Computed values

Crystal; Symmetry; Functional; Real part of the dielectric function at 633 nm; Imaginary part of the dielectric constant at a wavelength of 633 nm
Au4Ba2Ga3Si; #115; DFT-r2SCAN; -7.1; 22
LaPd2Au3; P6/mmm; DFT-r2SCAN; -2.4; 18
cubic terbium trihydride; -; DFT-r2SCAN; 9.4; 14
Ba2Rh12Si7; #174; DFT-r2SCAN; -0.69; 23
IrLa2MgO6; #148; DFT-r2SCAN; 5.7; 0.01
Hf3Ti4As4; Immm; DFT-r2SCAN; 3.9; 20
Ag3F; #11; DFT-r2SCAN; -3.9; 7.1
AuCa2Ga5; #63; DFT-r2SCAN; -6.3; 27